Computed values

PBEsol gives Nb$_{4}$SO$_{7}$ (R3, No. 146) a density of states within about 0.4 eV of the Fermi energy of 0.591 states/eV per atom.

PBEsol predicts that Ba$_{3}$Mg$_{2}$Cu$_{2}$As$_{4}$ (P$\bar{3}$m1, No. 164) (+2% [11$\bar{2}$0] uniaxial strain) (remark: doubtful: the gap is so narrow that the bands may be inverted) has a direction-averaged hole mass m$_{h}$ (harmonic mean) of 0.130 m₀.

revTPSS gives In$_{5}$C$_{3}$As (P6$_{3}$mc, No. 186) a density of states within about 0.4 eV of the Fermi energy of 0.136 states/eV per atom.

PET-OMat-S (machine-learned potential) predicts that Zr$_{6}$AuZn (Pm$\bar{3}$, No. 200) (remark: without LO-TO splitting) has an ω$_{max}$(Γ) of 234 cm^-1.